First-principles data

r2SCAN+rVV10 with HSE06 band edges gives titanium diantimonide (101) deposited on indium oxide (110) (remark: this method failed a lab check: a barrier's change between two metals on one substrate) a barrier height ΦBn of -0.340 eV and a barrier height ΦBp of 2.94 eV. r2SCAN+rVV10 predicts that rhombohedral lanthanum aluminate (01-12) with a tin monoxide (001) overlayer has a shortest distance across the interface of 2.26 Å.